Calculated properties

HSE06 hybrid DFT run on NiSnN2 in I-42d finished: calculated bandgap energy = 0.00 eV